Simulation summary

Within r2SCAN, RuSn on amorphous Al2O3 (remark: a learned potential made the glass; this method failed a lab check: effective work function on HfO₂) is found to have an effective work function of 4.369 eV.

Within dielectric-dependent PBE0, amorphous Sn0.9La0.1O1.95 on SiGe (remark: a learned potential made the glass; this method failed its lab check) is found to have a calculated insulator gap of 3.361 eV.

Sc-terminated ScB2 (11−21) with a Sr (111) overlayer was studied in r2SCAN+rVV10, where its work of separation equals 1.41 J/m², its work of adhesion (at most twice the metal's surface energy) equals 0.86 J/m², its contact angle equals 0 degrees and its spacing equals 2.28 Å.

Within r2SCAN+rVV10, Si2N2O (110) with a Ni (001) overlayer (remark: this method failed its lab check) is found to have a work of separation of 2.30 J/m², a work of adhesion (at most twice the metal's surface energy) of 2.30 J/m² and a contact angle of 102 degrees.

Within r2SCAN+rVV10 with HSE06 band edges, the orthorhombic NiSi (001)/tetragonal ZrO2 (001) interface (remark: this method failed a lab check: a barrier's change between two metals on one substrate) is found to have an electron barrier of 1.58 eV and a hole barrier of 4.11 eV.

monoclinic ZnV2O6 (10-1)/hexagonal InN (10-10) was studied in r2SCAN+rVV10, where its work of separation equals 1.12 J/m², its shortest distance across equals 1.97 Å and its interface dipole equals 1.03 eV.

Within r2SCAN, crystalline Pd3Mo on amorphous HfO2 (remark: a learned potential made the glass; this method failed its lab check) is found to have an effective work function of 4.575 eV.

Within r2SCAN+rVV10, tetragonal YB4 (110)/orthorhombic Cu3Al (001) is found to have a work of separation of 2.90 J/m², a shortest distance across of 2.00 Å and a contact potential of 0.03 eV.